DFT results

Within AM05, Cs5AgO2Te (P4/mmm) (remark: doubtful: it includes the strain energy of another functional's geometry) is found to have an E_f of -0.95 eV atom⁻¹. As measured, Mo3Ge (Pm-3n) has a formation enthalpy of -21 kJ/mol. Within PBEsol, A15 Mo3Ge is found to have an E_f of -0.20 eV atom⁻¹.